First-principles data

Within r2SCAN+rVV10, MgGa2Si2As4 (C2/m) is found to have a net moment of 0.00 μB/atom.
Cu2HfO3 (Pmmn) was studied in r2SCAN+U, of the electrons alone, at long wavelengths, where its birefringence equals 0.029 and its refractive index equals 2.350.
Ba2MgTaO6 (Fm-3m) was studied in r²SCAN, where its root-mean-square Fermi velocity equals 1.91 10⁵ m/s.
CsDySb2Te5 (Pnma) was studied in Boltzmann equation in r2SCAN+rVV10, where its share of the lattice thermal conductivity that is tunnelling between modes in r2SCAN with dispersion forces at 300 K equals 28 %, its ratio of the best direction's lattice thermal conductivity to the worst's at 300 K by the Boltzmann equation in r2SCAN equals 2.68, its lattice thermal conductivity in its worst direction at 300 K by the Boltzmann equation in r2SCAN equals 0.35 W/(m K), its mean width of the phonons, as a share of their frequency, in r2SCAN with dispersion forces at 300 K equals 4.6 % and its mean lattice thermal conductivity at 300 K by the Boltzmann equation in r2SCAN equals 0.59 W/(m K).